NbMoN2 (P-6m2) / r²SCAN+SOC / density of states within about 0.4 eV of the Fermi energy 0.430 states/eV per atom
Ti6AlSnC2 (Fm-3m) / r²SCAN / density of states within about 0.4 eV of the Fermi energy 0.849 states/eV per atom / isotropic shear modulus μ (Hill approximation) 76.23 GPa / Hill Young's modulus EH 197.6 GPa / mixing enthalpy with respect to Pm-3m Ti3AlC and Pm-3m Ti3SnC -5.441 meV per atom / Poisson's ratio from the Hill-averaged bulk and shear moduli 0.296 / longitudinal sound velocity vl (polycrystalline) 7.160 km/s
NaBa3Ta2O9 (P-3m1), N substituting for O (next to 2 Ta), 1 in 18 / r²SCAN / density of states within about 0.4 eV of the Fermi energy 0.458 states/eV per atom
BaPbTa2O6 (P4/mmm) / BEEF-vdW / density of states within about 0.4 eV of the Fermi energy 0.354 states/eV per atom
Ir2ZnGa (Fm-3m), neutral Ga vacancy, 32-atom cell / r²SCAN+SOC (remark: doubtful) / density of states within about 0.4 eV of the Fermi energy 0.450 states/eV per atom
ordered Ag7Sn0.5Ge0.5 (Amm2), neutral V_Ag defect (site 5 of 7), 32-atom host supercell / HSE / density of states within about 0.4 eV of the Fermi energy 0.265 states/eV per atom
MnAu4Al2 (I4/mmm) / PBEsol+SOC / density of states within about 0.4 eV of the Fermi energy 0.419 states/eV per atom / largest local magnetic moment (spin contribution) 3.466 μB / largest absolute orbital contribution to an atom's magnetic moment 0.006 μB
Ti8Ru5Ir (P1) / r²SCAN (remark: doubtful: the average over energy may be far from the value at the Fermi level itself, and can even change the other way) / density of states within about 0.4 eV of the Fermi energy 0.631 states/eV per atom
Ta4NbTe4 (I4/m) / r²SCAN (remark: doubtful: it relaxed to a cell whose proportions differ from the given one's by over 8%) / density of states within about 0.4 eV of the Fermi energy 0.419 states/eV per atom / isotropic shear modulus μ (Hill approximation) 31.67 GPa / Hill Young's modulus EH 80.88 GPa / elastic constant C11 86.21 GPa / elastic constant C12 52.54 GPa / elastic constant C13 35.31 GPa
ZrPd2Si2 (Cmc21) / GGA-PBEsol / density of states within about 0.4 eV of the Fermi energy 0.399 states/eV per atom
ordered Hf0.5Ti0.5Ir2Zn (P4/mmm) / WC (remark: doubtful) / density of states within about 0.4 eV of the Fermi energy 0.218 states/eV per atom
Sr3LaFe4O12 (Im-3m), neutral C interstitial, 40-atom cell / mBEEF / density of states within about 0.4 eV of the Fermi energy 0.194 states/eV per atom / degree of spin polarisation around EF -37.01 % / largest local magnetic moment (spin contribution) 3.942 μB
La2RhNi3Si4 (P-4m2), neutral O interstitial, 30-atom cell / LDA+U / density of states within about 0.4 eV of the Fermi energy 0.532 states/eV per atom
Nb5Se4 (I4/m), Pt_Nb defect (7-fold site), substituted fraction x = 1/15 / r²SCAN / density of states within about 0.4 eV of the Fermi energy 0.470 states/eV per atom
Ga4Bi3Sb (P-43m) / mTASK / density of states within about 0.4 eV of the Fermi energy 0.039 states/eV per atom
Ba2LaZrO6 (C2/m), neutral Zr_Ba defect, 30-atom host supercell / r²SCAN+SOC / density of states within about 0.4 eV of the Fermi energy 0.680 states/eV per atom
Sr3ScTa2O9 (P-3m1), neutral Sc_Sr defect (site 2 of 2), 30-atom host supercell / BEEF-vdW / density of states within about 0.4 eV of the Fermi energy 0.189 states/eV per atom
Re3CdGe2 (P6/mmm) / GGA-PBEsol / density of states within about 0.4 eV of the Fermi energy 0.625 states/eV per atom / isotropic shear modulus μ (Hill approximation) 86.26 GPa / Hill Young's modulus EH 226.0 GPa / elastic constant C11 364.4 GPa / elastic constant C12 159.0 GPa / elastic constant C13 107.0 GPa
Ce5Fe2B6 (R-3m), neutral V_Ce defect (17-fold site), 52-atom host supercell / optB86b-vdW (remark: doubtful: this method may have relaxed the cell to another structure than the given one) / density of states within about 0.4 eV of the Fermi energy 1.227 states/eV per atom
ordered FeGa0.25Al0.75 (Pmmm), Ru_Fe defect (next to 8 Al), substituted fraction x = 1/16 / r²SCAN (remark: doubtful) / density of states within about 0.4 eV of the Fermi energy 0.723 states/eV per atom / degree of spin polarisation around EF -37.28 % / net spin magnetisation per cell 16.92 μB / largest local magnetic moment (spin contribution) 2.673 μB
YUO4 (I4_1/amd), Pa_U defect, substituted fraction x = 1/4 / TM (remark: doubtful) / density of states within about 0.4 eV of the Fermi energy 0.418 states/eV per atom / degree of spin polarisation around EF 87.73 %
BaAuGe (P6_3/mmc) / BLYP / density of states within about 0.4 eV of the Fermi energy 0.739 states/eV per atom
La2AuAl7 (P4mm) / DFT-LDA / density of states within about 0.4 eV of the Fermi energy 0.411 states/eV per atom
Pd3Bi2S2 (I2_13), neutral Pd_Bi defect, 28-atom host supercell / r²SCAN / density of states within about 0.4 eV of the Fermi energy 0.305 states/eV per atom
ordered TaPtSe2.5Te1.5 (P3m1) / r²SCAN+D3(BJ) / density of states within about 0.4 eV of the Fermi energy 0.395 states/eV per atom
ZrPdNiSn (F-43m), Ta_Zr defect, substituted fraction x = 1/8 / r²SCAN / density of states within about 0.4 eV of the Fermi energy 0.454 states/eV per atom
BaCuZnAl (R3m), neutral Zn_Cu defect, 32-atom host supercell / GGA-PBEsol / density of states within about 0.4 eV of the Fermi energy 0.571 states/eV per atom
Cu4Al3 (R3) / r²SCAN+SOC / density of states within about 0.4 eV of the Fermi energy 0.257 states/eV per atom
La4AlSbSe2 (P2/m) / HSE / density of states within about 0.4 eV of the Fermi energy 0.362 states/eV per atom
Ti2CrIr (P4/mmm) / WC / density of states within about 0.4 eV of the Fermi energy 0.829 states/eV per atom
InSnBi (P3m1), neutral V_Bi defect, 27-atom host supercell / OFR2 / density of states within about 0.4 eV of the Fermi energy 0.543 states/eV per atom
ZrS (P4/nmm), N_S defect, substituted fraction x = 1/16 / HSE / density of states within about 0.4 eV of the Fermi energy 0.407 states/eV per atom